Simulation summary

monoclinic Ba<sub>2</sub>SrWSe<sub>6</sub> (space group #12) was studied in DFT-PBEsol, where its E<sub>form</sub> equals -1.2 eV per atom.